{"formula": "potassium hexafluoroantimonate(V)", "sg": "#148", "xc": "r2SCAN", "remark": "doubtful: two programs disagree under PBEsol", "volume [Å³ per atom]": 14.9}